DFT results

amorphous Al2O3 with 7.2 OH/nm², reaction O-H* + Mo(PhEt)2 → O-Mo(PhEt)(PhEt·H)* (Mo(PhEt)2 = bis(ethylbenzene)molybdenum) at a full inhibitor layer of aniline (bound by aniline + OH* → C6H6N* + H2O; 4.5 per nm²), less one molecule per cell,, 1.11 nm² cell / rev-vdW-DF2//r2SCAN+rVV10 (remark: not checked against measurements; from a constrained structure, not a true saddle; one patch of a glass that a learned potential made; the slab has a lower form) / transition-state energy (relative to the separated reactants) 6.25 eV / activation barrier (from the adsorbed state) 7.03 eV / shift of the transition-state energy by the inhibitor (inhibited less uninhibited surface, each at its best site) 5.79 eV
bare W(110) slab, reaction Mo(C6H6)2 → C12H11Mo* + H* (by C-H scission) at a full inhibitor layer of butanethiol (bound by BuSH → C4H9* + S* + ½ H2; 2.7 per nm²), 1.48 nm² cell / rev-vdW-DF2//r2SCAN+rVV10 (remark: not checked against measurements; a structure isn't fully relaxed; from a constrained structure, not a true saddle; the inhibitors move aside, over an unknown barrier; the top may be a constrained point on the way into the layer; the true top may be higher) / transition-state energy (relative to the separated reactants) 1.39 eV / shift of the transition-state energy by the inhibitor (inhibited less uninhibited surface, each at its best site) 4.59 eV
pristine TiN(100), reaction MoF6 → MoF5* + F* at a full inhibitor layer of 3-hexyne (bound by hexyne → C6H9* + ½ H2; 2.8 per nm²), less one molecule per cell,, 1.78 nm² cell / rev-vdW-DF2//r2SCAN+rVV10 (remark: not checked against measurements; an unconfirmed saddle; its electronic state is in doubt) / transition-state energy (relative to the separated reactants) -3.54 eV / activation barrier (from the adsorbed state) 0.46 eV / shift of the transition-state energy by the inhibitor (inhibited less uninhibited surface, each at its best site) 0.08 eV
bare Ru(0001) slab, reaction Hf(NMe2)4 → C8H23HfN4* + H* (by C-H scission; Hf(NMe2)4 = tetrakis(dimethylamido)hafnium) at a full inhibitor layer of isopropanol (bound by iPrOH → C3H7O* + ½ H2; 3.8 per nm²), less one molecule per cell,, 1.57 nm² cell / r2SCAN+rVV10 (remark: not checked against measurements; the inhibitors move aside, over an unknown barrier) / transition-state energy (relative to the separated reactants) -0.47 eV / activation barrier (from the adsorbed state) 0.71 eV / shift of the transition-state energy by the inhibitor (inhibited less uninhibited surface, each at its best site) 3.11 eV
amorphous HfO2 with 6.7 OH/nm², reaction [C5H7O2]* + MoCl5 → Cl* + [C5H7O2]MoCl4* at a full inhibitor layer of acetylacetone (enol) (bound by Hacac + OH* → C5H7O2* + H2O; 3.3 per nm²), less one molecule per cell,, 1.19 nm² cell / r2SCAN+rVV10 (remark: not checked against measurements; its electronic state is in doubt; one patch of a glass that a learned potential made) / transition-state energy (relative to the separated reactants) 0.19 eV / activation barrier (from the adsorbed state) 1.01 eV
α-cristobalite SiO2(101) with 4.9 single silanols per nm², reaction O-H* + Ru(EtCp)2 → O-Ru(EtCp)* + EtCpH (Ru(EtCp)2 = bis(ethylcyclopentadienyl)ruthenium) at a full inhibitor layer of (dimethylamino)trimethylsilane (bound by SiMe3(NMe2) + H* → SiC3H9* + C2H7N; 2.5 per nm²), less one molecule per cell,, 1.63 nm² cell / rev-vdW-DF2//r2SCAN+rVV10 (remark: not checked against measurements; from a constrained structure, not a true saddle) / transition-state energy (relative to the separated reactants) 1.67 eV / activation barrier (from the adsorbed state) 2.41 eV
a-Si3N4 surface bearing 4.3 NH2 groups and 4.3 NH groups per nm², reaction [C5H7O2]* + MoOF4 → F* + [C5H7O2]MoOF3 at a full inhibitor layer of acetylacetone (enol) (bound by Hacac + NH2* → C5H7O2* + NH3; 3.4 per nm²), 1.16 nm² cell / HSE06-D3(BJ)//r2SCAN+rVV10 (remark: not checked against measurements; its edge-sharing tetrahedra may be unusually reactive; one patch of a glass that a learned potential made; the slab has a lower form) / transition-state energy (relative to the separated reactants) 2.21 eV / activation barrier (from the adsorbed state) 3.44 eV / reaction energy (from the separated reactants to the adsorbed products) -0.65 eV / reaction energy (from the separated reactants to the separated products) -0.66 eV